Computed values

With SevenNet-l3i5 (machine-learned potential), we obtain for Cd(Ag) (13-fold site) in intermetallic Ag2Cu3 (P4/nmm, #129) (1 out of 16) a substitutional energy of -0.19 eV.
Calculations on Bi(Te) (next to 3 Cd and 1 Mg) in Cd2Mg2STe3 (P1, #1) (1 out of 12) with PBEsol yield a substitutional energy of 2.09 eV.
Calculations on Zn(Pd) (next to 2 Mg, 4 Mn and 6 Pd) in intermetallic MgMn2Pd5 (C2/m, #12) (1 out of 20) with MACE-MPA-0 (machine-learned potential) yield a substitutional energy of 0.10 eV.
With HSE06, we obtain for Mo(Ga) in rhombohedral GaLaO3 (R-3c, #167) (1 out of 8) (remark: doubtful: it includes the strain energy of another functional's geometry) a substitutional energy of 1.00 eV.
With r2SCAN, we obtain for Sb(S) (next to 3 Mo) in MoSTe3W (P3m1, #156) (1 out of 6) (remark: doubtful: it includes the strain energy of another functional's geometry) a substitutional energy of 1.71 eV.
With SevenNet-l3i5 (machine-learned potential), we obtain for N(Si) in barium silicide (BaSi2) (P4_332, #212) (1 out of 32) a substitutional energy of -0.02 eV.
With optB86b-vdW, we obtain for Te(Se) (site 1 of 6) in a sheet of Mo4S4Se6W (1 out of 12) (remark: doubtful: it includes the strain energy of another functional's geometry) a substitutional energy of 0.75 eV.
Calculations on Zn(Ge) in cobalt nickel germanide (CoNi5Ge2) (Pbam, #55) (1 out of 8) with HSE06 (remark: doubtful: it includes the strain energy of another functional's geometry) yield a substitutional energy of 0.31 eV.
With MACE-MPA-0 (machine-learned potential), we obtain for La substituting for Hf (8-fold site) in Hf5Ge3 (P63/mcm) (1 in 20) a substitutional energy of 1.98 eV.
With SevenNet-l3i5 (machine-learned potential), we obtain for P(S) (site 4 of 7) in Hf3S7TeZr (P3m1, #156) (1 out of 28) (remark: doubtful: it includes the strain energy of another functional's geometry) a substitutional energy of 2.19 eV.
Calculations on Al(B) in primitive tetragonal B4Rh4Y (1 out of 16) with rev-vdW-DF2 (remark: doubtful: it includes the strain energy of another functional's geometry) yield a substitutional energy of -0.17 eV.
With PET-OMAD-S (machine-learned potential), we obtain for N(S) (site 1 of 3) in palladium niobium sulfide (PdNb2S6) (C2/m, #12) (1 out of 18) (remark: doubtful: it includes the strain energy of another functional's geometry) a substitutional energy of 1.92 eV.
Calculations on Mo(Zr) (site 3 of 3) in C3N2Zr5 (C2/m, #12) (1 out of 15) with r2SCAN+SOC (remark: doubtful: it includes the strain energy of another functional's geometry) yield a substitutional energy of 2.98 eV.
Calculations on Y substituting for Ba (10-fold site) in Ba4OBr6 (P63mc) (1 in 16) with PET-OMat-S (machine-learned potential) yield a substitutional energy of 1.15 eV.
Calculations on Ni substituting for Zn (5-fold site) in Sr2Au4AgZn3 (C222) (1 in 9) with LDA (remark: doubtful: it includes the strain energy of another functional's geometry) yield a substitutional energy of 0.77 eV.
With BLYP, we obtain for I substituting for Br (site 2 of 2) in Cs2TaSBr5 (I4mm) (1 in 20) a substitutional energy of 0.64 eV.
Calculations on Al(Ga) (5-fold site) in intermetallic CaPt4Ga6 (P-6m2, #187) (1 out of 18) with r2SCAN+SOC (remark: doubtful: it includes the strain energy of another functional's geometry) yield a substitutional energy of -0.63 eV.
Calculations on La(Ba) (next to 5 Ba and 4 Ga) in intermetallic Ba4AuGa (P4/mmm, #123) (1 out of 16) with AM05 (remark: doubtful: it includes the strain energy of another functional's geometry) yield a substitutional energy of 0.06 eV.
With HSE06, we obtain for In(Co) in intermetallic TaCo2 (Fd-3m, #227) (1 out of 16) (remark: doubtful) a substitutional energy of 0.14 eV.
Calculations on In(Ga) in intermetallic VRh3Ga2 (P4/mmm, #123) (1 out of 8) with LDA (remark: doubtful: it includes the strain energy of another functional's geometry) yield a substitutional energy of 1.03 eV.
With LDA, we obtain for Sb(Sn) in palladium tin phosphide (Pd5SnP) (P4/mmm, #123) (1 out of 4) (remark: doubtful: it includes the strain energy of another functional's geometry) a substitutional energy of 0.71 eV.
With HSE06+D3(BJ), we obtain for Cl substituting for S (site 1 of 6) in TaMoS3Te (Pm) (1 in 12) a substitutional energy of 0.81 eV.
Calculations on Se(O) (next to 2 Nb) in potassium niobium oxide (KNbO3) (P4mm, #99) (1 out of 24) with LDA (remark: doubtful: it includes the strain energy of another functional's geometry) yield a substitutional energy of 5.96 eV.
Calculations on In substituting for Sn in SnGeSi10 (P3m1) (1 in 4) with LDA (remark: doubtful) yield a substitutional energy of 0.37 eV.
With TM, we obtain for Cd(In) in intermetallic Ag5In (R32, #155) (1 out of 4) (remark: doubtful: it includes the strain energy of another functional's geometry) a substitutional energy of 0.10 eV.
With PBEsol, we obtain for S(Se) (site 1 of 3) in lanthanum bismuth selenide (La6BiSe5) (C2/m, #12) (1 out of 15) a substitutional energy of -0.38 eV.
With vdW-DF, we obtain for Zn(Si) in zirconium nickel silicide (ZrNi2Si2) (I4/mmm, #139) (1 out of 10) (remark: doubtful: it includes the strain energy of another functional's geometry) a substitutional energy of 1.25 eV.
Calculations on Sb substituting for Se in Mg3CdSe4 (P-43m) (1 in 16) with MACE-MPA-0 (machine-learned potential) yield a substitutional energy of 2.47 eV.
With r2SCAN, we obtain for Zn(Ga) in intermetallic ZrAuGaSn (Pmmm, #47) (1 out of 8) a substitutional energy of -0.04 eV.
With mBEEF, we obtain for Mn substituting for Cd in Cd2GeAs4 (Pnma) (1 in 8) (remark: doubtful: it includes the strain energy of another functional's geometry) a substitutional energy of -0.04 eV.
Calculations on Si substituting for P (site 3 of 4) in In5Ga3P4As4 (R3m) (1 in 12) with PBEsol (remark: doubtful: it relaxed to a cell whose proportions differ from the given one's by over 8%) yield a substitutional energy of 1.62 eV.
Calculations on Zr(Ca) in intermetallic Ca2PtZn3Ga4 (P-4m2, #115) (1 out of 8) with PBEsol (remark: doubtful) yield a substitutional energy of 0.66 eV.